{"formula": "wurtzite gallium nitride", "sg": "P63mc", "case": "F replacing N (F_N), charge +1, spin 1/2, about Cs symmetry, nucleus: Ga with 3 N at 1.90 to 1.91 Å and 1 F at 2.07 Å, 3.44 Å from the atom with the most spin, mean of 2 alike", "xc": "HSE06 hybrid DFT", "remark": "this charge is never the stable one; the isotropic part lacks core polarization", "⁶⁹Ga isotropic hyperfine coupling [MHz]": 56.2, "dipolar hyperfine coupling T(⁶⁹Ga) (A∥ = A_iso + 2T) [MHz]": 9.14}